We ran LDA on Mg3HgO4 (P2/m, no. 10) (remark: doubtful: it includes the strain energy of another functional's geometry) and found that its E_form is -2.11 eV atom⁻¹.

When Sc4InN5 (R-3m, no. 166) is calculated with LDA (remark: doubtful: it includes the strain energy of another functional's geometry), the E_form is -1.89 eV atom⁻¹.